Calculated properties

Cd₃HgSTe₃ (R3m, no. 160)
functional: Stillinger-Weber (force field)
volume: 31.4 Å³/atom

C₆H₉N₃S₂ (P2₁, no. 4)
functional: r2SCAN+D3(BJ)
volume: 11.6 Å³/atom

ZnCu₂SiSSe₃ (Cm, no. 8)
functional: GGA-PBEsol
volume: 20.0 Å³/atom

Al₂GeS (I4̄2d, no. 122), at 6 GPa
functional: MACE-MPA-0 (machine-learned potential)
volume: 20.8 Å³/atom